First-principles data

DFT (PBEsol) run on C2 Ni1 Y1(010) slab in Amm2, orthorhombic, 6.7 Å slab finished: vacuum work function = 4.4 eV
DFT (PBE) run on ordered Hf0.25Zr0.75O2(010) slab in Immm, orthorhombic, 3.5 Å slab finished: vacuum work function = 5.8 eV
AM05 run on CdO in Fm-3m, (001) surface, 9.4 Å film (remark: doubtful) finished: vacuum work function = 4.8 eV
DFT (PBE) run on C1 Ge1 Si4(010) slab in Imm2, orthorhombic, 5.4 Å slab finished: vacuum work function = 4.8 eV